First-principles data

Calculations on Bi1 Ga1 S2 [R3̄m] with LDA yield an elastic constant C44 of 53.84 GPa, a ν_VRH of 0.214, a longitudinal sound velocity vl (polycrystalline) of 3.848 km/s, an isotropic aggregate VS of 2.321 km/s and a Debye temperature derived from elastic moduli of 271.1 K.
With MACE-MPA-0 (machine-learned potential), we obtain for Bi1 Cu1 Li2 S4 [I4̄2m] an elastic constant C44 of 18.03 GPa, a ν_VRH of 0.358, a longitudinal sound velocity vl (polycrystalline) of 3.752 km/s, an isotropic aggregate VS of 1.765 km/s and a Debye temperature derived from elastic moduli of 211.9 K.